First-principles data

Compound; Space group; Theory; Remark; Formation enthalpy [eV/atom]
TiSiO₄ (titanium orthosilicate); R3̄m; PBEsol; doubtful: it includes the strain energy of another functional's geometry; -2.9
VMoS5; I4mm; vdW-DF-C09; -; -0.3